Computed values

evGW@r²SCAN run on Al2SiGeTe6 in Cm finished: theoretical electronic band gap = 1.92 eV
HSE06 run on Ti3CuRh2 in P4/mmm finished: average volume per atom = 14.5 Å3/atom
HSE06 run on BeSn4SSe4 in R3m, with the lattice vectors of BeZn4SSe4 finished: density of states within about 0.2 eV of the Fermi energy = 0.188 states/eV per atom
MACE-MPA-0 (machine-learned potential) run on LaNiAl4Ge2 in R-3m finished: lowest optical-branch frequency at the BZ center (negative for an imaginary mode) = 67.34 cm^-1
r²SCAN+D3(BJ)-ATM run on CdSiN2 in I-42d, external pressure of 20 GPa finished: average volume per atom = 10.7 Å3/atom
r2SCAN run on hexagonal FeGe in P6/mmm finished: formation energy per atom = 0.01 eV/atom
PBEsol+D3 run on Ba2HgTe2F2 in P-4m2 finished: formation energy per atom = -2.35 eV/atom
r²SCAN+rVV10 run on GeZr2S3Se3 in P3m1, -1.5% biaxial strain in the (10-10) plane finished: E_strain = 2.870 meV/atom, average in-plane normal stress (+ tensile, − compressive) = -1.374 GPa